Calculated properties

NiAs-type IrSn by r2SCAN => elastic constant C11 215 GPa, elastic constant C12 148 GPa, elastic constant C13 132 GPa, elastic constant C33 315 GPa, elastic constant C44 106 GPa